DFT results

La3Pd4P4 (space group Immm) / DFT (r2SCAN) / absorption of a small sphere in water (400 to 700 nm): 14 μm²/μm³ / absorption of a small sphere in water (700 to 1350 nm): 7.1 μm²/μm³